At the DFT-r2SCAN level, an O vacancy near the interface of amorphous SiO2 on β-Ga2O3(-201) (4.2 Å into the amorphous SiO2 from interface 2, at a site bonded to 2 Si) (remark: one site in one model; shallow levels aren't counted) shows a favored defect charge state with the Fermi level at EV of β-Ga2O3 of 2 e and a stable defect charge with Fermi energy at the conduction band bottom of β-Ga2O3 of 0.00 e.

At the DFT-HSE06 level, a near-interfacial V_O center in the Al2O3 (amorphous)/β-Ga2O3(-201) stack (3.4 Å from interface 1 in a-Al2O3, coordinated by 3 Al) (remark: one site in one model; shallow levels aren't counted; a lower structure may be missing) shows a favored defect charge state with the Fermi level at EV of β-Ga2O3 of 2 e and a stable defect charge with Fermi energy at the conduction band bottom of β-Ga2O3 of 0.00 e.